Simulation summary

Q: What does HISS give for Sb on the Si site (Sb<sub>Si</sub>) in α-quartz O<sub>2</sub>Si (net spin 0 μB at charge +1 and 1 μB at charge 0) (remark: other motions may carry the capture; one vibration describes it poorly; such barriers missed their lab check, and real ones can be far lower)?
A: The Marcus capture barrier (electron capture at charge +1) is 0.66 eV.

Task: estimate the DD-PBE0 on HSE06 geometries result for a vacancy of Ga next to a vacancy of O in InGaZnO4 in P2/m (Ga and Zn ordered in rows, charge 0, spin 1/2, on the O site with 2 Ga and 2 Zn at a mean 1.99 Å, about C1 symmetry, nucleus: Zn with 4 O at 1.96 to 1.99 Å, 1.99 Å from the atom with the most spin) (remark: the isotropic part lacks core polarization).
Answer: isotropic ⁶⁷Zn hyperfine coupling a -16.3 MHz and axial ⁶⁷Zn hyperfine coupling b (A∥ = a + 2b) -1.28 MHz

Q: What does harmonic transition-state theory on r²SCAN+rVV10//rev-vdW-DF2 give for CH<sub>3</sub>C(CH<sub>3</sub>)OH(ads) → CH<sub>3</sub>C(CH<sub>3</sub>)O(ads) + H(ads) on the Ru(0001) surface (remark: the same calculation in rev-vdW-DF2 missed its lab check on barriers)?
A: The log10 of the forward rate constant in s⁻¹ (200 °C) is 6.5, the log10 of the forward rate constant in s⁻¹ (300 °C) is 7.7, the log10 of the forward rate constant in s⁻¹ (400 °C) is 8.6 and the log10 of the backward rate constant in s⁻¹ (300 °C, per site at unit coverages) is 1.4.

Task: estimate the r²SCAN on HSE06 geometries result for P on the O site (P<sub>O</sub>) in monoclinic HfO<sub>2</sub> (charge +2, spin 1/2, on the O site with 3 Hf at a mean 2.08 Å, about C1 symmetry, nucleus: O with 4 Hf at 2.12 to 2.28 Å, 2.77 Å from the atom with the most spin) (remark: this charge is never the stable one).
Answer: quadrupole coupling eQVzz/h of ¹⁷O 0.59 MHz and net spin on the atom (in its Voronoi cell) 0.042 electrons

Task: estimate the r²SCAN + T-matrix and Boltzmann transport result for substitutional Ta (Ta<sub>Si</sub>) in Si (charge -1, 2 unpaired electrons, no free-carrier scattering) (remark: this method missed its lab check on dopants that give free carriers; leaves out scattering by the defect's spin or reorientation; rough, as it's largely extrapolated to long waves).
Answer: lattice thermal conductivity at 300 K (1e21 defects/cm³) 15.6 W/(m K)